Computed values

## Te–Bi pair (neutral atoms, isolated), lowest electronic state found, head-on collision, by centre-of-mass energy
scalar-relativistic r2SCAN results
remark: not checked against measurements
closest-approach distance at 300 eV: 1.056 Å
closest-approach distance at 1000 eV: 0.791 Å
closest-approach distance at 3000 eV: 0.579 Å

## ZrO2, tetragonal, S.G. P42/nmc, cation sites 6.25% Sc and 6.25% Nb, stress-free, one quasi-random Zr28Sc2Nb2O64 cell
DFT-r2SCAN results
remark: not checked against measurements
computed energy band gap (counting any defect levels): 3.79 eV

## bare Ru(0001) slab, reaction [C2H2N3]H* + Hf(NMe2)4 → [C2H2N3]Hf(NMe2)3* + HNMe2 (Hf(NMe2)4 = tetrakis(dimethylamido)hafnium) at a full inhibitor layer of 1,2,4-triazole (bound by triazole → C2H3N3*; 3.8 per nm²), 1.57 nm² cell, gas at 10 Pa
transition-state theory on optB88-vdW//r2SCAN+rVV10 results
remark: not checked against measurements; with estimated vibrations
log10 of the net rate per site in s⁻¹ at 150 °C, ignoring competing reactions: -6.1
log10 of the net rate per site in s⁻¹ at 250 °C, ignoring competing reactions: -6.2
log10 of the net rate per site in s⁻¹ at 350 °C, ignoring competing reactions: -6.3

## dicobalt hexacarbonyl tert-butylacetylene adsorbed on bare monoclinic HfO2(-111), coverage 0.76 per nm², intact
r2SCAN+rVV10 results
remark: at best metastable, as a reacted form is lower in r2SCAN+rVV10
total Bader charge summed over the adsorbate atoms, net of nuclear charge: -0.22 e
adsorption-induced vacuum level shift: -0.06 eV